Calculated properties

bare monoclinic-phase HfO2 (-111) substrate, F atom (bonded to C, and to Hf of the surface) of intact adsorbed hexafluorobutadiene, at a coverage of 0.76/nm² / PBEsol ΔSCF on r2SCAN+rVV10 geometries (remark: its lab check passed, but had no case like this; at best metastable, as a reacted form is lower) / EB(F 1s) (adsorbate-free surface E_vac = 0, calibrated to one experimental line): 691.68 eV